When a sheet of manganese cobalt sulfide (MnCoS2) (P-4m2, no. 115) (layer count 1) is calculated with LDA, the density of states N(E) averaged over approximately EF ± 0.2 eV is 0.675 states/eV per atom.
We ran optB88-vdW on intermetallic Sc4HfAl2(0001) surface (R-3m, no. 166) (7.3 Å thick layer) and found that its density of states N(E) averaged over approximately EF ± 0.2 eV is 1.639 states/eV per atom.
When intermetallic MoNi3(10-10) surface (P63/mmc, no. 194) (4.3 Å thick layer) is calculated with r²SCAN, the density of states N(E) averaged over approximately EF ± 0.2 eV is 0.713 states/eV per atom.
When the (110) surface of TaSi2C3 (Cmc21) (9.8 Å film) is calculated with GGA-PBEsol, the density of states N(E) averaged over approximately EF ± 0.2 eV is 0.348 states/eV per atom.
When a (110) film of YScAgCu (about 10 Å thick) is calculated with r²SCAN, the density of states N(E) averaged over approximately EF ± 0.2 eV is 0.873 states/eV per atom.
We ran GAM on intermetallic RhPd4(10-11) surface (R-3m, no. 166) (4.7 Å thick layer) (remark: doubtful: the average over energy may be far from the value at the Fermi level itself, and can even change the other way) and found that its density of states N(E) averaged over approximately EF ± 0.2 eV is 2.142 states/eV per atom.
We ran r²SCAN on intermetallic Ti3VCo4(110) surface (P4/mmm, no. 123) (4.1 Å thick layer) (remark: doubtful) and found that its density of states N(E) averaged over approximately EF ± 0.2 eV is 0.693 states/eV per atom, its spin polarization P close to the Fermi level is 3.18 % and its maximum site-projected spin moment is 1.355 μB.
We ran r²SCAN on a (100) slab of calcium ruthenium arsenide (CaRu2As2) (I4/mmm, no. 139) (6.2 Å thick layer) and found that its density of states N(E) averaged over approximately EF ± 0.2 eV is 0.579 states/eV per atom.
We ran rev-vdW-DF2 on a (110) film of tungsten arsenide (W5As4) (≈14 Å thick, As → Bi substitution at the outermost As sites) and found that its density of states N(E) averaged over approximately EF ± 0.2 eV is 0.561 states/eV per atom.
We ran GGA-PBEsol on the (010) surface of PtNi4CuAl4 (Amm2) (7.6 Å film) and found that its density of states N(E) averaged over approximately EF ± 0.2 eV is 0.573 states/eV per atom.
When the (11-20) surface of Sr2P (R-3m) (11.1 Å film) is calculated with GGA-PBEsol, the density of states N(E) averaged over approximately EF ± 0.2 eV is 0.419 states/eV per atom.
When intermetallic Nb7Mo (I4/mmm, no. 139) is calculated with GGA-PBEsol, the density of states N(E) averaged over approximately EF ± 0.2 eV is 1.272 states/eV per atom, the isotropic shear modulus μ (Hill approximation) is 26.04 GPa, the modulus of elasticity (Hill average) is 74.75 GPa, the elastic modulus C11 is 225.3 GPa, the elastic modulus C12 is 208.1 GPa and the elastic modulus C13 is 146.3 GPa.
We ran HSE on a (101) slab of vanadium ruthenium germanide (VRu3Ge2) (P4/mmm, no. 123) (11.3 Å thick layer) and found that its density of states N(E) averaged over approximately EF ± 0.2 eV is 0.267 states/eV per atom, its spin polarization P close to the Fermi level is -13.25 % and its maximum site-projected spin moment is 0.874 μB.
When intermetallic NbNi2(110) surface (Cmcm, no. 63) (7.7 Å thick layer) is calculated with HSE, the density of states N(E) averaged over approximately EF ± 0.2 eV is 0.269 states/eV per atom.
We ran LDA on Hf4TiC2N3(001) surface (Immm, no. 71) (7.9 Å thick layer) and found that its density of states N(E) averaged over approximately EF ± 0.2 eV is 0.397 states/eV per atom.
When Ga2SbS4(100) surface (I4/m, no. 87) (14.4 Å thick layer) is calculated with rev-vdW-DF2, the density of states N(E) averaged over approximately EF ± 0.2 eV is 0.656 states/eV per atom.
When intermetallic MnFe3(110) surface (P4/mmm, no. 123) (7.8 Å thick layer) is calculated with GGA-PBEsol, the density of states N(E) averaged over approximately EF ± 0.2 eV is 1.189 states/eV per atom, the spin polarization P close to the Fermi level is 16.28 % and the maximum site-projected spin moment is 2.464 μB.
When intermetallic MgZr6Bi2 (P-62m, no. 189) is calculated with LDA, the density of states N(E) averaged over approximately EF ± 0.2 eV is 0.733 states/eV per atom.
When the (010) surface of Hf3Zr6N (Cmc21) (8.4 Å film) is calculated with LDA, the density of states N(E) averaged over approximately EF ± 0.2 eV is 1.210 states/eV per atom.
When intermetallic HfPd2Ag(110) surface (P4/mmm, no. 123) (9.6 Å thick layer) is calculated with LDA, the density of states N(E) averaged over approximately EF ± 0.2 eV is 0.428 states/eV per atom.
We ran GGA-PBEsol on a (111) film of V (about 8 Å thick, with Ta for the outermost V) and found that its density of states N(E) averaged over approximately EF ± 0.2 eV is 1.490 states/eV per atom.
When intermetallic NiCu4Al2(010) surface (Cm, no. 8) (3.6 Å thick layer) is calculated with HSEsol (remark: doubtful), the density of states N(E) averaged over approximately EF ± 0.2 eV is 0.355 states/eV per atom.
We ran GGA-PBEsol on intermetallic LaNiAu2(001) surface (Cmcm, no. 63) (3.7 Å thick layer) and found that its density of states N(E) averaged over approximately EF ± 0.2 eV is 0.696 states/eV per atom.
When intermetallic SrNbIr(100) surface (P4/nmm, no. 129) (4.5 Å thick layer) is calculated with LDA, the density of states N(E) averaged over approximately EF ± 0.2 eV is 1.522 states/eV per atom.